DFT results

Compound & Space group & System & Theory & Result \\
\hline
WMo2 & C2/m, No. 12 & +3.6% shear strain between [010] and [001] & r²SCAN & mean nearest-neighbor separation 2.705 Å; shortest W–X distance (X in the first shell) 2.704 Å; largest W–ligand distance in the first coordination shell 2.763 Å \\
CrTaO4 & Cmmm, No. 65 & -1% biaxial strain in the (001) plane & MACE-MPA-0 (machine-learned potential) & wavenumber of the lowest-lying optical phonon at the Brillouin zone centre (negative if imaginary) 66.17 cm^-1 \\